{"compound": "dimer-reconstructed Si(100)-(2×1) surface with each dimer atom capped by one Cl", "system": "etch step (*Si)2SiCl2 + F(g) → (*Si)SiCl2F + *Si• (F• breaking the Si-Si back bond; once the site has reacted with 1 Cl2), 1.18 nm^2 surface supercell", "method": "r²SCAN+rVV10", "remark": "includes the strain of a crowded layer; the path was followed in a higher electronic state", "zero-point energy correction to the reaction energy, from separated reactants to product [eV]": 0.07}
{"compound": "clean (2×2)-reconstructed InN(0001) with indium adatoms", "system": "reaction SiH2Cl2(g) → SiH2Cl* + Cl* (dissociative adsorption; SiH2Cl goes to the In adatom and Cl to the In rest atom) at an adatom and the nearest rest atom (bare In and bare In), periodic surface cell, 1.30 nm²", "method": "r²SCAN+rVV10", "remark": "its electronic state is in doubt; the path was followed in a higher electronic state", "zero-point energy correction to the reaction energy from the separated reactants to the product [eV]": -0.03}
{"compound": "bare β-Si3N4(0001)", "system": "reaction AlMe3 → AlMe2* + Me* (dissociative adsorption), slab area 1.50 nm² per cell", "method": "r²SCAN+rVV10", "remark": "other bonds change too", "zero-point correction to the reaction energy from the separated reactants to the product [eV]": 0.19}
{"compound": "Ge(111) with a single hydrogen atom chemisorbed on each first-layer germanium atom", "system": "etch step (*Ge)GeI3 + H(g) → *Ge• + GeHI3(g) (H• breaking the last Ge-Ge back bond), supercell cross-section 1.25 nm²", "method": "r²SCAN+rVV10", "remark": "other bonds change too", "zero-point energy correction to the reaction energy from separated reactants to separated products [eV]": 0.19}
{"compound": "otherwise clean Si(001)-(2×1) with a Ge top layer", "system": "reaction AsH2* → AsH* + H* (decomposition of an adsorbed fragment; the group's H moves to a surface Ge atom that is two bonds from its site, and its As atom bonds to a surface Ge atom that is two bonds from its site) at the two atoms of one dimer (Ge-AsH2 and Ge-H), periodic surface cell, 2.36 nm²", "method": "r²SCAN+rVV10", "remark": "a bare dimer is flat rather than buckled in some state; a state with two lone dangling bonds may have a lower, spin-polarized form", "difference in zero-point energy between products and reactants (products minus reactants) [eV]": 0.01}
{"compound": "amorphous SiO2 slab with an areal density of 4.1 OH per nm²", "system": "etch step (*O)3Si(OH) + HF(g) → (*O)2SiF(OH) + *OH (HF breaking the Si-O back bond, with a neighbouring group of the surface as the proton's relay), initial first coordination shell of one Si: four O neighbors at 1.60, 1.63, 1.64, 1.64 Å, in-plane cell area 1.45 nm²", "method": "r²SCAN+rVV10", "remark": "one patch of a glass that a learned potential made; one site of one small amorphous model; the surface is metastable, as it has a lower form", "zero-point energy correction to the reaction energy, from separated reactants to product [eV]": 0.09}
{"compound": "GaN(10-10) facet whose top Ga atoms each carry one NH2 and whose top N atoms each carry one H", "system": "etch step *NH + HBr(g) → Br (held as an anion, near the surface but with no covalent bond to it) + *NH-H (HBr splitting its H-Br bond), supercell cross-section 0.99 nm²", "method": "r²SCAN+rVV10", "ZPE correction to the reaction energy (separated reactants → product) [eV]": 0.12}
{"compound": "a-Si:H (10% H, H12Si108 cell)", "system": "reaction Si-Si + HBr → Si-Br + H-Si of one molecule with one Si-Si bond, representative site, bond length 2.31 Å, first shell of attacked Si: 4 Si, first shell of leaving Si: 4 Si at 100°, 103°, 109° to the bond", "method": "r²SCAN+rVV10", "remark": "a learned potential made the glass; other bonds change too; some cells of the glass have a lower form; the molecule splits at another bond first; the attacked bond doesn't fully break", "zero-point energy correction to the reaction energy (relative to the free gas and the empty glass) [eV]": 0.05}